{"compound": "ordered MoSe₀.₂₅Te₁.₇₅", "space_group": "Pm", "method": "rev-vdW-DF2", "mean interatomic distance between molybdenum and its 6 nearest neighbouring atoms [Å]": 2.708}
{"compound": "Mo2W2S4Se3Te", "space_group": "Pm", "system": "1 + 1 superlattice", "method": "r2SCAN+D3(BJ)", "mean interatomic distance between molybdenum and its 6 nearest neighbouring atoms [Å]": 2.533, "mean interatomic distance between tungsten and its 6 nearest neighbouring atoms [Å]": 2.449}